Relaxed structures from a DFT study of a Ga vacancy near the interface of SiO2 on the polar faces of Al0.25Ga0.75N

They can include metastable forms and reference structures, such as a clean host or a free molecule. Learned potentials proposed many of the starting structures, and made any amorphous part.

A periodic cell (Al20Ga58H6N75O73Si33, charge +1), relaxed in r2SCAN:
265
Lattice="11.4786 0 0 -0.4415 11.4701 0 0.8757 -0.6175 24.9292" pbc="T T T"
N 2.3 8.81 0.438
N 8.482 7.147 0.512
N 4.614 11.033 0.598
N 9.394 4.124 0.696
N 3.287 5.684 0.728
N 0.151 6.421 0.706
N 5.413 7.895 0.699
N 6.232 4.856 0.75
N 10.749 9.532 0.85
N 1.877 0.385 0.853
N 10.364 1.099 0.944
N 7.218 1.869 0.879
N 4.127 2.658 0.949
N 1.025 3.36 0.854
N 7.773 10.291 0.86
Ga 10.283 7.682 1.242
Ga 4.085 9.265 1.218
Ga 3.735 0.813 1.316
Ga 11.148 4.67 1.337
Ga 8.019 5.372 1.261
Ga 1.914 7.004 1.262
Ga 7.207 8.482 1.322
Al 1.051 10.032 1.27
Ga 6.783 0.051 1.362
Ga 9.006 2.36 1.417
Ga 2.78 3.938 1.425
Al 5.012 6.136 1.383
Al 9.477 10.821 1.445
Al 0.588 1.62 1.459
Ga 5.9 3.135 1.502
N 10.264 7.687 3.229
N 4.099 9.188 3.233
N 1.092 9.946 3.201
N 6.767 0.049 3.318
N 3.72 0.816 3.292
N 0.62 1.605 3.33
N 11.162 4.655 3.289
N 8.025 5.413 3.257
N 5 6.179 3.291
N 1.964 6.975 3.262
N 7.15 8.45 3.278
N 9.434 10.758 3.325
N 8.966 2.368 3.367
N 5.9 3.166 3.419
N 2.803 3.957 3.364
Ga 1.945 0.288 3.877
Ga 10.317 1.085 3.937
Ga 1.026 3.402 3.944
Ga 9.385 4.176 3.926
Al 6.311 4.934 3.93
Al 3.254 5.707 3.909
Ga 0.156 6.445 3.875
Ga 8.503 7.185 3.904
Al 5.415 7.948 3.874
Al 2.373 8.721 3.882
Ga 10.774 9.467 3.869
Ga 7.652 10.237 3.928
Ga 4.564 10.981 3.924
Ga 7.198 1.835 3.973
Ga 4.114 2.614 3.952
N 1.938 0.294 5.827
N 6.318 4.922 5.835
N 3.224 5.707 5.821
N 5.408 7.979 5.797
N 2.393 8.692 5.817
N 10.757 9.477 5.833
N 10.31 1.068 5.887
N 7.177 1.792 5.917
N 4.108 2.601 5.899
N 0.99 3.408 5.882
N 9.433 4.177 5.881
N 0.171 6.41 5.861
N 8.506 7.205 5.873
N 7.61 10.269 5.907
N 4.591 10.962 5.9
Ga 8.964 2.364 6.449
Al 1.916 6.933 6.42
Al 6.746 0.049 6.494
Ga 3.697 0.793 6.495
Ga 0.623 1.585 6.455
Ga 5.887 3.136 6.506
Ga 2.778 3.908 6.466
Al 11.174 4.652 6.459
Ga 8.07 5.415 6.529
Ga 5.001 6.194 6.505
Ga 10.291 7.701 6.461
Ga 7.16 8.464 6.508
Al 4.13 9.208 6.458
Ga 1.049 9.987 6.451
Ga 9.415 10.741 6.467
N 1.914 6.895 8.326
N 6.741 0.059 8.417
N 0.666 1.537 8.396
N 8.957 2.352 8.368
N 2.815 3.855 8.415
N 11.173 4.613 8.355
N 10.255 7.731 8.419
N 4.169 9.164 8.369
N 1.05 10.042 8.422
N 3.675 0.826 8.458
N 5.861 3.161 8.473
N 8.026 5.396 8.496
N 5.056 6.179 8.511
N 7.116 8.454 8.524
N 9.4 10.734 8.456
Ga 10.319 1.105 8.923
Ga 0.098 6.417 8.935
Ga 2.366 8.699 8.905
Al 1.951 0.312 9.036
Al 4.119 2.608 8.976
Ga 1.033 3.344 9.041
Ga 9.408 4.114 9.041
Ga 3.265 5.626 9.031
Ga 7.613 10.258 8.969
Ga 7.208 1.842 9.064
Ga 8.501 7.191 9.109
Ga 10.767 9.492 9.077
Ga 4.554 10.963 9.1
Al 6.312 4.882 9.156
Al 5.39 7.937 9.153
N 10.387 1.215 10.792
N 4.105 2.631 10.835
N 2.323 8.579 10.828
N 11.583 6.453 10.863
N 1.955 0.331 10.997
N 7.356 1.99 10.979
N 1.012 3.285 11.013
N 9.443 4.063 10.971
N 3.177 5.641 11.03
O 7.362 10.112 11.043
N 4.376 10.848 11.01
N 6.309 4.852 11.128
N 8.504 7.199 11.056
N 10.829 9.54 11.07
Al 1.837 6.866 11.177
N 5.282 7.942 11.154
Ga 3.812 0.869 11.432
Al 0.589 1.527 11.532
Ga 11.207 4.648 11.54
Al 9.076 2.306 11.598
Ga 5.85 2.962 11.648
Ga 1.208 9.969 11.574
Ga 2.769 3.82 11.679
Ga 8.153 5.328 11.685
Al 3.886 9.207 11.653
Ga 9.821 11.027 11.665
Ga 4.923 6.092 11.828
Ga 10.3 7.711 11.755
Ga 7.074 8.243 11.78
N 7.88 10.916 12.024
O 11.484 0.536 13.024
O 2.554 9.585 13.089
O 5.255 2.016 13.155
H 2.78 3.756 13.197
O 9.332 1.983 13.295
O 11.429 5.174 13.264
H 10.483 7.868 13.267
O 8.737 5.357 13.389
O 7.485 8.811 13.465
O 5.026 6.107 13.659
Si 7.61 10.367 13.809
Si 10.278 0.971 14.103
Si 10.126 5.295 14.199
O 9.023 11.011 14.318
Si 5.264 2.532 14.692
Si 2.923 9.426 14.708
O 6.482 3.617 14.785
O 3.774 8.068 14.777
O 6.448 10.808 14.807
O 3.854 10.718 14.93
Si 4.288 6.544 15.03
O 3.8 3.09 15.057
O 10.158 4.004 15.168
O 10.182 6.58 15.216
O 2.978 5.583 15.263
O 10.941 1.542 15.441
O 1.219 3.514 15.64
Si 5.601 -0.242 15.728
O 5.59 1.359 15.757
Si 2.738 4.059 15.79
O 1.729 9.381 15.779
O 7.849 5.639 15.948
Si 11.178 3.077 15.98
Si 7.218 4.14 16.13
Si 9.023 6.72 16.325
O 5.186 6.589 16.404
O 8.614 8.301 16.478
O 8.228 3.026 16.725
O 10.858 9.723 16.689
O 6.046 4.289 17.246
Si 0.892 9.362 17.18
O 5.08 10.621 17.218
O 3.069 3.985 17.341
Si 9.398 9.438 17.347
O 10.719 3.126 17.539
O 8.465 10.755 17.57
Si 5.678 5.784 17.756
O 9.55 6.277 17.791
O 0.971 7.915 17.939
Si 9.167 2.998 18.058
O 1.459 10.506 18.202
O 7.005 6.319 18.561
Si 5.404 -0.412 18.798
O 8.989 1.606 18.832
Si 3.186 4.678 18.774
O 4.463 5.683 18.81
O 9.773 8.938 18.843
Si 8.458 0.093 18.942
O 4.444 0.892 18.952
O 8.684 4.199 19.042
O 1.863 5.573 19.025
Si 8.518 5.816 18.96
O 6.883 0.07 19.181
Si 1.385 7.092 19.302
Si 1.702 -0.375 19.723
O 3.412 3.423 19.748
O 4.475 9.769 19.68
O 2.095 1.185 19.895
O 2.636 7.879 19.941
Si 3.593 1.838 19.988
O 11.208 10.837 20.137
Si 9.931 9.857 20.179
O 8.657 10.834 20.241
O 8.967 6.483 20.349
O 11.621 6.928 20.344
Si 3.319 9.152 20.665
O 2.198 10.315 20.783
Si 10.225 7.151 21.118
O 10.03 8.747 21.331
O 4.388 1.826 21.391
O 5.771 -0.314 22.086
O 3.666 8.655 22.184
Si 5.248 1.126 22.548
O 10.147 6.479 22.622
O 5.343 4.149 23.241
O 1.59 7.284 23.214
O 6.138 8.61 23.182
O 6.45 1.903 23.325
O 11.479 4.247 23.295
O 10.186 1.885 23.395
O 8.78 4.086 23.388
O 2.747 4.669 23.351
O 7.401 6.225 23.405
O 1.531 0.846 23.496
O 4.675 6.579 23.54
Si 2.732 8.359 23.507
Ga 6.013 10.351 23.537
O 8.716 8.303 23.584
O 2.038 9.842 23.645
O 10.333 10.315 23.638
O 7.758 10.884 23.581
O 4.109 0.675 23.693
Ga 7.017 3.676 23.718
Ga 1.187 5.554 23.674
Si 8.955 6.719 23.702
Si 10.205 3.432 23.803
Si 6.148 7.203 23.847
Ga 11.27 0.562 23.89
Si 4.198 5.043 23.852
Si 2.72 -0.072 24.015
Si 8.856 9.829 24.015
H 8.062 1.218 24.782
H 1.93 2.731 24.757
H 11.563 9.006 24.757
H 5.085 2.075 24.863

A periodic cell (Al20Ga58H6N75O73Si33, net moment 1 μB), relaxed in r2SCAN:
265
Lattice="11.4786 0 0 -0.4415 11.4701 0 0.8757 -0.6175 24.9292" pbc="T T T"
N 2.225 8.815 0.439
N 8.418 7.153 0.488
N 4.534 11.019 0.6
N 9.307 4.123 0.69
N 6.153 4.854 0.749
N 3.208 5.683 0.715
N 0.072 6.42 0.693
N 5.345 7.88 0.689
N 0.936 3.356 0.85
N 10.668 9.527 0.843
N 7.692 10.275 0.834
N 1.785 0.374 0.861
N 10.277 1.099 0.944
N 7.128 1.861 0.881
N 4.034 2.656 0.961
Ga 10.203 7.678 1.242
Ga 4.008 9.25 1.223
Ga 3.647 0.805 1.319
Ga 11.061 4.669 1.331
Ga 7.937 5.378 1.254
Ga 1.832 7 1.26
Ga 7.13 8.47 1.315
Al 0.963 10.024 1.282
Ga 6.702 0.038 1.361
Ga 8.913 2.358 1.415
Ga 2.687 3.94 1.425
Al 4.926 6.131 1.385
Al 9.391 10.813 1.437
Al 0.5 1.616 1.467
Ga 5.81 3.13 1.506
N 7.913 5.408 3.249
N 10.157 7.677 3.223
N 3.993 9.173 3.228
N 0.986 9.935 3.204
N 6.656 0.035 3.309
N 3.611 0.804 3.294
N 0.517 1.599 3.333
N 11.054 4.647 3.279
N 4.889 6.171 3.288
N 1.858 6.964 3.253
N 7.042 8.437 3.265
N 9.327 10.745 3.312
N 8.853 2.36 3.362
N 5.786 3.16 3.42
N 2.69 3.953 3.358
Ga 1.835 0.275 3.891
Ga 10.208 1.074 3.927
Ga 9.275 4.172 3.922
Al 6.195 4.928 3.934
Al 3.141 5.698 3.919
Ga 0.048 6.435 3.88
Ga 8.393 7.178 3.905
Al 5.305 7.937 3.885
Al 2.264 8.707 3.887
Ga 10.665 9.456 3.877
Ga 7.541 10.223 3.923
Ga 4.452 10.965 3.931
Ga 7.08 1.822 3.97
Ga 3.993 2.608 3.955
Ga 0.916 3.399 3.952
N 1.802 0.273 5.839
N 6.174 4.915 5.834
N 3.088 5.692 5.822
N 5.276 7.966 5.805
N 2.262 8.671 5.809
N 10.629 9.458 5.834
N 10.18 1.053 5.864
N 7.031 1.774 5.907
N 3.958 2.595 5.896
N 0.859 3.404 5.885
N 9.3 4.171 5.872
N 0.043 6.393 5.854
N 8.371 7.194 5.866
N 7.474 10.251 5.882
N 4.452 10.938 5.901
Ga 8.829 2.346 6.416
Al 1.784 6.919 6.439
Al 6.61 0.02 6.496
Ga 3.565 0.782 6.503
Ga 0.485 1.579 6.453
Ga 5.734 3.125 6.498
Ga 2.638 3.907 6.508
Al 11.04 4.644 6.473
Ga 7.925 5.407 6.521
Ga 4.848 6.185 6.533
Ga 10.16 7.675 6.463
Ga 7.027 8.458 6.526
Al 3.984 9.183 6.484
Ga 0.927 9.954 6.471
Ga 9.271 10.726 6.455
N 8.799 2.325 8.319
N 1.762 6.872 8.325
N 6.588 0.024 8.401
N 0.505 1.537 8.387
N 11.01 4.602 8.365
N 10.104 7.688 8.406
N 3.998 9.121 8.388
N 0.911 9.994 8.443
N 9.23 10.72 8.411
N 3.52 0.817 8.453
N 5.679 3.147 8.456
N 2.648 3.856 8.462
N 7.848 5.377 8.49
N 4.868 6.167 8.527
N 6.975 8.443 8.527
Ga 10.155 1.076 8.902
Al 1.785 0.297 8.986
Ga 7.04 1.817 8.982
Al 3.944 2.596 9.006
Ga 9.234 4.075 8.988
Ga 11.461 6.408 8.995
Ga 2.217 8.614 9.025
Ga 10.575 9.466 9.021
Ga 0.861 3.342 9.081
Al 6.112 4.87 9.125
Ga 8.351 7.178 9.099
Ga 7.459 10.253 9.058
Ga 4.4 10.921 9.112
Ga 3.063 5.641 9.155
Al 5.247 7.922 9.179
N 10.208 1.174 10.758
N 1.74 0.308 10.925
N 7.182 2.046 10.868
N 3.91 2.579 10.884
N 9.182 3.978 10.924
N 11.415 6.406 10.879
N 2.124 8.483 10.979
N 10.603 9.493 10.973
O 7.342 10.046 11.018
N 4.201 10.794 10.985
N 0.793 3.296 11.082
N 6.1 4.841 11.11
N 2.991 5.627 11.129
N 8.334 7.122 11.076
N 5.172 7.929 11.138
Ga 3.597 0.767 11.325
Ga 0.955 9.923 11.3
Ga 7.942 5.295 11.437
Al 0.393 1.5 11.505
Ga 10.902 4.642 11.52
Al 8.886 2.204 11.59
Ga 5.673 2.957 11.603
Al 1.576 6.767 11.732
Ga 10.131 7.649 11.75
Al 3.772 9.171 11.709
Ga 9.641 10.968 11.656
Ga 2.586 3.804 11.757
Ga 4.751 6.129 11.849
Ga 6.961 8.303 11.79
N 7.798 10.987 12.108
O 11.353 0.504 12.97
O 10.148 5.312 13.076
O 5.504 2.017 13.157
H 10.255 8.058 13.219
O 9.274 2.068 13.285
H 2.595 3.574 13.273
O 2.977 9.324 13.279
O 1.091 6.313 13.381
O 7.491 8.774 13.472
O 4.965 6.232 13.674
Si 7.616 10.354 13.786
Si 10.221 1.037 14.076
Si 11.258 5.771 14.178
O 9.386 -0.345 14.425
Si 5.669 2.57 14.646
O 6.945 3.602 14.646
O 6.432 10.69 14.818
Si 3.151 9.375 14.88
O 4.335 3.364 15.016
O 11.393 4.443 15.1
Si 4.415 6.544 15.165
O 10.647 6.88 15.197
O 3.86 10.801 15.186
O 11.056 1.741 15.254
O 4.025 8.102 15.323
O 3.117 5.571 15.479
O 5.876 1.405 15.75
O 8.305 5.666 15.654
Si 5.718 -0.202 15.794
O 1.845 3.03 15.753
O 1.797 9.329 15.768
Si 11.717 3.091 15.898
Si 3.149 3.988 15.875
Si 7.687 4.178 15.957
Si 9.385 6.776 16.19
O 5.505 6.382 16.383
O 8.819 8.296 16.412
O 8.813 3.138 16.47
O 10.995 9.801 16.775
O 6.592 4.219 17.162
Si 1.039 9.387 17.188
Si 9.515 9.441 17.333
O 5.287 10.74 17.322
O 11.168 3.13 17.438
O 3.511 3.9 17.424
O 8.536 10.72 17.557
Si 6.054 5.649 17.723
O 9.881 6.27 17.651
Si 9.601 2.999 17.895
O 1.1 7.971 18.018
O 1.68 10.541 18.163
O 7.37 6.273 18.467
O 9.29 1.602 18.632
Si 3.506 4.696 18.806
O 4.896 5.543 18.848
Si 8.886 5.783 18.839
O 9.825 8.899 18.834
Si 5.604 -0.3 18.887
Si 8.647 0.144 18.901
O 9.096 4.171 18.903
O 2.224 5.677 18.948
O 4.62 0.988 19.059
O 7.086 0.228 19.251
Si 1.623 7.135 19.324
Si 1.857 -0.339 19.664
O 2.187 1.238 19.825
O 4.675 9.871 19.771
O 3.52 3.493 19.866
Si 3.67 1.896 20.034
O 2.853 7.965 19.956
O 11.371 10.792 20.039
Si 10.078 9.839 20.135
O 8.854 10.887 20.208
O 9.283 6.421 20.255
O 11.889 6.886 20.409
Si 3.478 9.253 20.71
O 2.35 10.411 20.773
Si 10.445 7.133 21.115
O 10.229 8.732 21.293
O 4.332 1.848 21.499
O 5.736 -0.303 22.117
O 3.686 8.734 22.258
Si 5.201 1.118 22.616
O 10.196 6.493 22.63
O 5.291 4.149 23.234
O 1.579 7.277 23.189
O 6.146 8.601 23.181
O 11.432 4.227 23.304
O 2.692 4.674 23.332
O 6.393 1.896 23.4
O 10.116 1.886 23.384
O 8.72 4.086 23.367
O 7.386 6.24 23.383
O 1.471 0.859 23.501
O 4.641 6.574 23.521
O 8.726 8.318 23.507
Si 2.682 8.381 23.515
O 8.137 -0.582 23.573
O 1.933 9.839 23.637
Ga 5.954 10.33 23.561
O 10.274 10.334 23.629
O 4.056 0.628 23.738
Ga 6.96 3.682 23.731
Ga 1.13 5.556 23.665
Si 8.947 6.738 23.662
Si 10.139 3.431 23.799
Si 4.142 5.045 23.839
Si 6.115 7.191 23.837
Ga 11.207 0.575 23.893
Si 2.64 -0.083 24.026
Si 8.799 9.833 23.992
H 7.962 1.215 24.784
H 1.839 2.72 24.753
H 11.489 9.002 24.751
H 4.999 2.081 24.877

A periodic cell (Al20Ga58H6N75O73Si33, net moment 1 μB), relaxed in r2SCAN:
265
Lattice="11.4786 0 0 -0.4415 11.4701 0 0.8757 -0.6175 24.9292" pbc="T T T"
N 2.217 8.815 0.445
N 8.414 7.154 0.481
N 4.534 11.02 0.6
N 9.301 4.116 0.684
N 6.149 4.852 0.747
N 3.206 5.681 0.701
N 0.069 6.419 0.683
N 5.341 7.885 0.685
N 0.932 3.352 0.842
N 10.656 9.529 0.844
N 7.685 10.28 0.832
N 1.776 0.372 0.876
N 10.268 1.098 0.945
N 7.124 1.857 0.891
N 4.032 2.656 0.973
Ga 7.935 5.378 1.241
Ga 1.83 6.996 1.247
Ga 10.2 7.679 1.233
Ga 4.006 9.254 1.221
Ga 3.644 0.802 1.319
Ga 11.056 4.666 1.315
Ga 7.127 8.476 1.312
Al 0.95 10.022 1.285
Ga 6.698 0.035 1.374
Ga 8.907 2.354 1.425
Ga 2.682 3.941 1.413
Al 4.923 6.131 1.374
Al 9.38 10.813 1.442
Al 0.488 1.616 1.468
Ga 5.811 3.129 1.511
N 7.909 5.404 3.232
N 1.858 6.959 3.235
N 10.157 7.675 3.213
N 3.99 9.177 3.224
N 0.973 9.93 3.205
N 6.653 0.029 3.322
N 3.612 0.798 3.299
N 0.501 1.596 3.333
N 2.684 3.952 3.347
N 11.048 4.643 3.261
N 4.886 6.169 3.275
N 7.039 8.445 3.265
N 9.313 10.741 3.316
N 8.845 2.351 3.374
N 5.787 3.156 3.428
Ga 1.826 0.274 3.871
Ga 10.197 1.058 3.945
Ga 3.988 2.61 3.941
Ga 0.909 3.397 3.937
Ga 9.271 4.17 3.906
Al 6.194 4.93 3.923
Al 3.14 5.696 3.904
Ga 0.048 6.428 3.855
Ga 8.389 7.173 3.88
Al 5.301 7.936 3.868
Al 2.26 8.701 3.866
Ga 10.647 9.457 3.885
Ga 7.071 1.809 3.994
Ga 7.538 10.229 3.958
Ga 4.456 10.964 3.952
N 1.788 0.274 5.814
N 6.173 4.923 5.823
N 3.09 5.69 5.809
N 0.052 6.378 5.825
N 8.369 7.184 5.83
N 5.27 7.963 5.782
N 2.263 8.657 5.781
N 10.611 9.455 5.844
N 10.163 1.03 5.883
N 7.021 1.759 5.936
N 3.949 2.601 5.882
N 0.854 3.399 5.867
N 9.298 4.174 5.853
N 7.466 10.254 5.928
N 4.452 10.936 5.934
Ga 0.471 1.578 6.433
Ga 8.827 2.35 6.392
Al 1.783 6.912 6.417
Ga 10.159 7.648 6.413
Ga 0.931 9.946 6.419
Ga 3.543 0.794 6.461
Ga 5.726 3.134 6.477
Ga 2.629 3.91 6.491
Al 11.038 4.636 6.453
Ga 7.927 5.408 6.504
Ga 4.847 6.191 6.521
Ga 7.031 8.456 6.488
Al 3.977 9.165 6.455
Al 6.616 0.005 6.629
Ga 9.246 10.71 6.576
N 8.803 2.354 8.293
N 11.014 4.585 8.343
N 1.766 6.865 8.306
N 10.127 7.626 8.347
N 3.439 0.85 8.42
N 0.502 1.566 8.367
N 5.652 3.209 8.43
N 2.643 3.871 8.444
N 6.923 8.189 8.422
N 3.98 9.107 8.375
N 0.978 9.975 8.376
N 6.467 0.11 8.515
N 7.858 5.376 8.477
N 4.859 6.19 8.526
N 9.367 10.723 8.513
Al 1.73 0.286 8.94
Ga 10.165 1.122 8.856
Ga 7.037 1.915 8.913
Ga 10.677 9.384 8.883
Ga 4.275 10.937 8.905
Al 3.934 2.616 8.976
Ga 9.245 4.083 8.985
Ga 11.476 6.37 8.975
Ga 2.204 8.597 9.014
Ga 0.868 3.342 9.076
Al 6.113 4.902 9.111
Ga 3.059 5.64 9.145
Ga 8.405 7.162 9.098
Al 5.218 7.932 9.207
Ga 9.189 10.703 10.67
Ga 6.549 0.011 10.766
N 10.113 1.064 10.765
N 7.108 1.826 10.848
N 10.574 9.402 10.841
N 1.721 0.256 10.868
N 3.911 2.578 10.856
N 9.171 3.945 10.922
N 11.437 6.359 10.856
N 4.29 10.869 10.942
N 2.116 8.522 10.976
N 0.773 3.238 11.055
N 6.117 4.837 11.087
N 3.002 5.628 11.118
N 8.356 7.124 11.068
N 5.2 7.975 11.171
Ga 3.51 0.794 11.267
Ga 0.844 9.912 11.309
N 7.435 10.237 11.325
Ga 7.958 5.292 11.435
Al 11.804 1.419 11.517
Ga 10.903 4.597 11.518
Al 8.828 2.17 11.579
Ga 5.702 2.95 11.563
Ga 2.564 3.789 11.745
Al 1.578 6.756 11.723
Ga 10.168 7.631 11.72
Al 3.764 9.183 11.705
Ga 4.772 6.122 11.837
Ga 7.044 8.353 11.832
O 7.194 11 12.621
O 11.622 0.76 13.101
O 5.499 2.045 13.135
O 10.156 5.299 13.063
H 10.419 8.046 13.167
O 2.971 9.434 13.249
O 9.251 1.977 13.256
H 2.643 3.588 13.263
O 1.103 6.302 13.373
O 7.729 8.688 13.521
O 5.016 6.165 13.653
Si 10.314 1.021 14.026
Si 7.765 10.218 14.03
Si 11.265 5.758 14.17
O 9.15 11.023 14.348
Si 5.718 2.5 14.652
O 6.914 3.627 14.652
Si 3.202 9.389 14.85
O 11.42 4.437 15.091
Si 4.402 6.466 15.122
O 4.128 10.691 15.097
O 4.338 3.105 15.178
O 10.642 6.874 15.178
O 3.899 7.992 15.205
O 6.732 10.426 15.236
O 10.906 1.759 15.346
O 3.172 5.415 15.412
O 6.124 1.284 15.643
O 8.273 5.718 15.648
O 1.806 2.948 15.761
O 1.9 9.487 15.807
Si 5.889 -0.296 15.876
Si 11.675 3.074 15.908
Si 3.138 3.858 15.905
Si 7.663 4.223 15.954
Si 9.381 6.811 16.175
O 5.475 6.42 16.364
O 8.871 8.356 16.402
O 8.79 3.206 16.491
O 11.049 9.854 16.774
O 6.554 4.257 17.151
Si 1.094 9.469 17.205
Si 9.57 9.494 17.336
O 5.21 10.778 17.415
O 11.152 3.198 17.459
O 3.41 3.881 17.476
O 9.856 6.306 17.643
O 8.585 10.767 17.574
Si 6.027 5.689 17.707
Si 9.587 3.055 17.906
O 1.153 8.031 18.001
O 1.698 10.606 18.22
O 7.341 6.316 18.451
O 9.28 1.656 18.647
Si 3.474 4.725 18.826
O 4.86 5.578 18.819
Si 8.858 5.829 18.831
O 9.883 8.952 18.837
Si 8.666 0.187 18.913
O 9.07 4.221 18.92
Si 5.603 -0.254 18.973
O 2.21 5.725 18.974
O 4.64 1.046 19.162
O 7.105 0.255 19.269
Si 1.619 7.191 19.329
Si 1.867 -0.28 19.719
O 4.683 9.904 19.838
O 2.186 1.3 19.876
O 3.534 3.558 19.927
O 2.831 8.019 19.997
Si 3.665 1.96 20.104
O 11.386 10.841 20.098
O 9.249 6.486 20.241
Si 10.094 9.884 20.153
O 8.869 10.927 20.22
O 11.863 6.942 20.387
Si 3.472 9.295 20.756
O 2.363 10.473 20.828
Si 10.422 7.173 21.105
O 10.212 8.77 21.308
O 4.293 1.902 21.584
O 5.74 -0.266 22.122
O 3.684 8.767 22.299
O 10.183 6.505 22.611
Si 5.187 1.135 22.652
O 5.3 4.173 23.214
O 1.578 7.278 23.186
O 6.147 8.612 23.175
O 11.424 4.233 23.301
O 2.692 4.677 23.318
O 6.377 1.908 23.445
O 10.116 1.887 23.371
O 8.716 4.089 23.364
O 7.38 6.246 23.378
O 1.471 0.863 23.512
O 4.633 6.588 23.52
O 8.72 8.325 23.51
Si 2.669 8.386 23.534
O 8.136 -0.573 23.568
Ga 5.953 10.34 23.557
O 10.271 10.338 23.633
Ga 6.958 3.694 23.735
Ga 1.129 5.555 23.655
Si 8.941 6.745 23.653
O 1.9 9.834 23.662
O 4.057 0.6 23.768
Si 10.134 3.43 23.792
Si 4.142 5.053 23.824
Si 6.11 7.2 23.832
Ga 11.201 0.579 23.894
Si 2.628 -0.09 24.042
Si 8.794 9.84 23.991
H 1.835 2.706 24.746
H 7.956 1.209 24.794
H 11.475 9.013 24.752
H 5.017 2.08 24.89
